copper(I) gallium oxide (R3̄m), in the unit cell of CuAlO₂ / PBEsol / lowest optical phonon at the zone centre (negative if imaginary): 123.5 cm⁻¹ / mean electronic relative permittivity: 6.140 / long-wavelength refractive index (mean over directions): 2.478 / birefringence (extraordinary less ordinary index): -0.363